trigonal InAl3P2As2 (P3m1, No. 156), neutral arsenic monovacancy (next to 4 Al), 32-atom cell, from the pure elements by PBEsol => defect formation energy 3.79 eV
(110)-oriented tetragonal Ir2InGa surface (P4/mmm, No. 123), 10.5 Å film by r2SCAN => density of states within about 0.2 eV of the Fermi level 0.511 states/eV per atom
monoclinic Mg2ZrO4 (C2/m, No. 12) by r2SCAN => lattice constant a 10.93 Å, lattice constant b 3.335 Å, lattice constant c 5.146 Å, density 3.757 g/cm³, mean distance to the nearest neighbour 1.982 Å, mean distance from Zr to its 6 nearest neighbours 2.120 Å
(11-20)-oriented hexagonal FrYO2 surface (P6_3/mmc, No. 194), 7.1 Å film by HISS => ionization potential 4.22 eV